| crystal | space group | case | theory | remark | result |
|---|---|---|---|---|---|
| GaNbO4 | C2/m | - | DFT-PBEsol | doubtful | hole conductivity effective mass (directional harmonic mean) 2.386 m_0 |
| TaZnAl2 | I4/mmm | - | DFT-PBEsol | - | second-order elastic constant C13 67.60 GPa; second-order elastic constant C33 276.0 GPa; second-order elastic constant C44 101.7 GPa; νH 0.234; polycrystalline P-wave velocity 5.691 km/s; isotropic aggregate VS 3.354 km/s |
| Pd2In3 | P-3m1 | +1.2% biaxial strain in the (0001) plane | DFT-PBEsol | - | optical reflectivity at a wavelength of 589 nm 58.90 %; refractive index n (λ = 589 nm) 2.890; absorption index k at 589 nm 3.604; refractive index n (λ = 193 nm) 1.248; absorption index k at 193 nm 1.906 |
| rhombohedral Al₄CaCdGe₂ | R3̄m | - | PET-OMat-S (machine-learned potential) | - | lowest zone-center optical phonon frequency (negative if imaginary) 22.32 cm^-1 |
| tetragonal Ba₂IrO₄ | I4/mmm | (001) plane strained biaxially by +1% | DFT-r2SCAN | - | near-Fermi-level density of states (DOS, window half-width ≈ 0.2 eV) 0.544 states/eV per atom; strain energy 2.676 meV/atom; mean biaxial stress (tension positive) 2.910 GPa |
| trigonal Al₂Mn₂Si | P3̄m1 | - | DFT-r2SCAN | - | formation enthalpy -0.21 eV/atom |
| tetragonal Ba₂Bi₅In | I4mm | ε_[110] = -3.6%, uniaxial | DFT-PBEsol | - | average volume per atom 32.1 A^3/atom |
| orthorhombic As₄Pt₄Y₃ | Immm | - | DFT-HSE06 | - | near-Fermi-level density of states (DOS, window half-width ≈ 0.4 eV) 0.261 states/eV per atom |
| hexagonal Ni₅Zn | P6/mmm | - | DFT-PBEsol | - | magnetic moment per atom 0.21 μB/atom |
| tetragonal CuS₂Y | P4̄m2 | - | LAK | - | theoretical energy band gap 1.76 eV |
| LaAgGe2Al | I-4m2 | - | BEEF-vdW | - | formation enthalpy -0.41 eV/atom |
| D022 NbAl3 | I4/mmm | +1.5% shear strain between [100] and [001] | DFT-HSE06 | - | near-Fermi-level density of states (DOS, window half-width ≈ 0.2 eV) 0.118 states/eV per atom; strain energy 1.270 meV/atom; τ 1.727 GPa |
| cubic CaIn | Pm3̄m | same cell size and shape as CaLi | DFT-r2SCAN | - | second-order elastic constant C44 24.46 GPa; polycrystalline P-wave velocity 3.177 km/s; isotropic aggregate VS 1.912 km/s; θD from elastic constants 198.1 K |
| orthorhombic ordered NiGe₀.₅Si₀.₅ | Pmc2₁ | - | DFT-r2SCAN | - | a-axis lattice constant 3.373 Å; length of lattice vector b 5.706 Å; c-axis lattice parameter 5.234 Å; calculated density 7.190 g/cm3; average nearest-neighbour interatomic distance 2.292 Å |
| orthorhombic ordered Ta₀.₅Nb₀.₅Mo | Pmmm | -3% biaxial (010) strain at constant perpendicular cell length | WC | - | near-Fermi-level density of states (DOS, window half-width ≈ 0.2 eV) 0.609 states/eV per atom; average electron speed at the Fermi level 7.413 10⁵ m/s |
| monoclinic Fe₃Ni₂Pd₃Pt₂ | Pm | - | EAM (force field) | without LO-TO splitting | top zone-centre optical mode 285 cm^-1 |